Computed values

hydroxylated α-Al2O3(0001), with 15.3 bridging OH per nm², reaction O-AlEt2* + H2O2 → O-AlEt(OEt)* + H2O (oxidant's insertion; following O-H* + AlEt3 → O-AlEt2* + C2H6; the grafted Al is bonded to one O and one OH of the surface), 1.37 nm² cell
functional: r2SCAN+rVV10
remark: not checked against measurements
activation barrier (from the adsorbed state): 0.31 eV
transition-state energy (relative to the separated reactants): -0.56 eV
reverse barrier (from the adsorbed products): 4.44 eV
overall barrier (largest rise from any state to a later one, desorption included): 0.50 eV